Calculated properties

With r2SCAN on r2SCAN+rVV10 geometries, we obtain for a C atom (in a molecule with no bond to the surface; bonded to 3 H and N; one of 6 alike) of intact adsorbed SiH(NMe2)3 on a-SiO2 (4.1 OH/nm²) (at a coverage of 0.69/nm²) (remark: one small patch, and a learned potential made the glass; the surface is metastable, as it has a lower form) a net Bader charge of the carbon atom in the ground state of 0.31 e, a Bader charge on core-ionised C, counting the hole's positive charge of -0.80 e, an adsorbate Bader electron gain in the core-hole state (overstates charge transfer) of 0.07 and a CLS_max − CLS_min for C 1s over like atoms (initial state) of 0.62 eV.